Simulation summary

According to GGA-PBEsol, Al2PAs(11-20) in P3m1, #156 (slab thickness = 7.9 Å) has an electron affinity χ of 3.93 eV. According to GGA-PBEsol, an Ag-for-Na substitution (site 3 of 3) in Na3BiO4 in P2/c, #13 (site fraction 1/12) has a net μ_spin per cell of 0.048 Bohr magnetons and a largest atomic spin magnetic moment of 0.027 Bohr magnetons. According to GGA-PBE, Sn2GeSi in C2/m, #12 has a lattice constant a of 14.19 Å, a cell length b of 4.307 Å, a unit cell dimension c of 7.583 Å, a crystal density of 4.921 g/cm3, a ⟨dNN⟩ of 2.554 Å and a conventional unit cell angle β of 99.89 degrees. At the SCAN level, InGaScAlO6 in Cm, #8 shows an effective mass of electrons of 0.35 m_e. At the SCAN level, IrMoO5(1 1 0) in Amm2, #38 (slab thickness = 4.1 Å) shows a work function φ of 6.55 eV. At the GGA-PBE level, La3AlC in Pm-3m shows a N(E) within ~0.4 eV of EF of 0.783 states/eV per atom. According to PBE+D3(BJ), InGa2P3 in P3m1 (remark: doubtful: it includes the strain energy of another functional's geometry) has a formation enthalpy of -0.29 eV/atom. According to DFT-LDA, Hf2CSn MAX phase has a N(E) within ~0.4 eV of EF of 0.348 states/eV per atom.